| compound | space group | functional | result |
|---|---|---|---|
| Ba₂Zr₃S₈ | #12 | r2SCAN+rVV10 | elastic constant (C44) 23.3 GPa; elastic constant (C55) 27.0 GPa; elastic constant (C66) 3.4 GPa; elastic constant (C15) -1.0 GPa; elastic constant (C25) 4.9 GPa; elastic constant (C35) 1.0 GPa |
| AgSeS | #10 | DFT (r2SCAN) | mean Bader basin volume (Ag) 18.7 Å³; mean Bader basin volume (Se) 26.4 Å³; mean Bader basin volume (S) 24.3 Å³ |
| Ba₄OF₆ | #137 | DFT (r2SCAN) | gap slope with pressure 46.5 meV/GPa; computed gap slope with log volume -2.64 eV; computed least direct gap slope with log volume -2.63 eV; hydrostatic bulk modulus 56.7 GPa |
| Rb₂NiSb₂ | #63 | r2SCAN+rVV10 | computed least direct gap 0.37 eV; computed band gap with spin-orbit coupling 0.38 eV |
| Ag₄ZnAl₇ | #164 | DFT (r2SCAN) | wavelength (dip in reflectance) 450 nm; reflectance (dip in reflectance) 73 % |
| ordered CsI₀.₂₅Br₀.₇₅ | #65 | r2SCAN+rVV10 | electrons per atom (filled shells, Cs 5p) 6.0; band centre from the valence band top (filled shells, Cs 5p) -6.63 eV; electrons per atom (filled shells, I 5p) 5.8; band centre from the valence band top (filled shells, I 5p) -0.20 eV; electrons per atom (filled shells, Br 4p) 5.8; band centre from the valence band top (filled shells, Br 4p) -0.62 eV |
| SrV₃(BO₃)₄ | #1 | r2SCAN+U | log moment slope with log volume 0.37; hydrostatic bulk modulus 152 GPa |
| Cs₃GeS₃ | #12 | r2SCAN+rVV10 | formation energy -1.26 eV per atom |